Computed values

clean InP(110), reaction In(CH3)3(g) → In(CH3)2* + CH3* (dissociative adsorption; In(CH3)2 goes to the P atom and CH3 to the In atom) at two top atoms that face each other across a trough (bare In and bare P), 1.47 nm² cell
functional: r²SCAN+rVV10
remark: not checked against measurements
binding energy of the reactant to the surface (negative if bound): -1.41 eV
reaction energy ΔE (separated reactants → product): -1.41 eV

initially bare amorphous Al2O3, after adsorbing 14.4 HCl per nm², 1.11 nm² cell
functional: r²SCAN+rVV10
remark: a rebuilt layer, which a real surface needn't reach; one patch of a glass that a learned potential made
average Bader charge before modification on lifted surface Al bonded to 3 added Cl: 2.57 e
mean Bader charge of lifted surface Al bonded to 3 Cl from the added atoms, after modification: 2.52 e
mean bond length before surface treatment for the retained back bonds to oxygen of a lifted surface aluminum atom binding 3 added Cl: 1.747 Å
average length of the remaining back bonds to O on the modified surface, for lifted surface Al binding 3 added Cl: 1.872 Å

TiSi₂ (titanium disilicide) in No. 63, bound I–vacancy pair, with the vacancy on the Si site,, minimum-energy site among the crystallographically distinct Si positions
functional: r²SCAN+rVV10 on rescaled r²SCAN geometries
remark: not checked against measurements; the lowest interstitial has a host atom off its site, which may take a high barrier to reach; the small cell strains the interstitial, raising its energy; includes the vacancy's move to another kind of site
log₁₀ cv for 50% I trapping at 100 °C (cv in vacancies per host atom): -71.8
log₁₀ cv for 50% I trapping at 400 °C (cv in vacancies per host atom): -39.8
log₁₀ cv for 50% I trapping at 800 °C (cv in vacancies per host atom): -25.0

gas-phase electron-impact dissociative ionization of Ge(allyl)Cl₃ to GeCl₃⁺ + allyl + 2 e⁻
functional: CCSD(T)//ωB97X-D3(BJ)
remark: not checked against measurements
thermodynamic threshold (T = 0 K): 11.24 eV